- Al3WTi2 in P2/m: r2SCAN meta-GGA N(E) within ~0.4 eV of EF 0.580 states/eV per atom, Γ-point frequency of the computational cell's topmost phonon branch 363.1 cm⁻¹
- ordered In0.5Ga0.5P in C2/m: HSE06 hybrid DFT (remark: doubtful: this method may have relaxed the cell to another structure than the given one) N(E) within ~0.4 eV of EF 0.402 states/eV per atom, Γ-point frequency of the computational cell's topmost phonon branch 279.4 cm⁻¹
- Zr3WSSe7 in Pm, on the lattice of Mo3WSSe7: mTASK N(E) within ~0.4 eV of EF 0.278 states/eV per atom
- GaIn6NAs6 in R3m: DFT-LDA N(E) within ~0.4 eV of EF 0.108 states/eV per atom
- GaFe3Si2 in P6/mmm: HSE06 hybrid DFT N(E) within ~0.4 eV of EF 0.270 states/eV per atom, maximum atom-resolved spin moment 2.622 μB
- ordered Mg0.25Zn0.75ZrRh in I4mm, -0.8% [001] uniaxial strain: r2SCAN+rVV10 N(E) within ~0.4 eV of EF 0.578 states/eV per atom, total energy per atom referenced to zero strain 0.404 meV per atom, stress along the uniaxial loading direction (positive for tension) -1.133 GPa
- CuS in P63mc, -2.4% biaxial strain in the (0001) plane: OFR2 N(E) within ~0.4 eV of EF 0.758 states/eV per atom
- TiCr5Se6 in P-31m: DFT (PBEsol) (remark: doubtful) N(E) within ~0.4 eV of EF 0.705 states/eV per atom, electron spin polarization in an energy window around EF 16.23 %, VRH shear modulus G 38.80 GPa, Young's modulus (Voigt–Reuss–Hill average) 97.84 GPa, Γ-point frequency of the computational cell's topmost phonon branch 253.8 cm⁻¹, maximum atom-resolved spin moment 3.249 μB
- Ru2SrGeAs in I4mm: DFT-LDA N(E) within ~0.4 eV of EF 0.478 states/eV per atom
- ordered Sr0.5Ca0.5Zn2Bi2 in C2/m: HSE12s N(E) within ~0.4 eV of EF 0.049 states/eV per atom, ΔE_mix vs. P-3m1 CaZn2Bi2 and P-3m1 SrZn2Bi2 2.682 meV per atom
- ordered Hf0.5Ti0.5Ir in Imma: r2SCAN meta-GGA N(E) within ~0.4 eV of EF 0.595 states/eV per atom, Γ-point frequency of the computational cell's topmost phonon branch 262.3 cm⁻¹, ΔE_mix vs. Cmmm TiIr and Cmmm HfIr 19.98 meV per atom
- CGe9Si2 in P3m1: DFT (PBEsol) N(E) within ~0.4 eV of EF 0.113 states/eV per atom, VRH shear modulus G 50.57 GPa, Young's modulus (Voigt–Reuss–Hill average) 125.0 GPa, elastic modulus C11 146.2 GPa, elastic modulus C12 50.44 GPa, elastic modulus C13 31.56 GPa
- Ru6WNbSi4 in I4/mmm: vdW-DF-C09 N(E) within ~0.4 eV of EF 0.499 states/eV per atom
- La3LuAg4O4 in I4mm: AM05 N(E) within ~0.4 eV of EF 0.240 states/eV per atom
- In4PtPd7 in P-1: vdW-DF-cx N(E) within ~0.4 eV of EF 0.343 states/eV per atom
- AgPdC4N4 in Cmcm: mTASK N(E) within ~0.4 eV of EF 0.258 states/eV per atom